According to DFT (r2SCAN), Pb2Si3 [R-3m] (remark: without LO-TO splitting) has a highest optical phonon frequency at Γ of 464 cm^-1.